Simulation summary

We ran DFT-PBEsol on Pb₄Te₃Se [Pm3̄m] (remark: doubtful: the cell and its end members may not have kept one structure) and found that its enthalpy of mixing ΔH_mix from the Fm3̄m end members PbSe and PbTe is 22.29 meV/atom.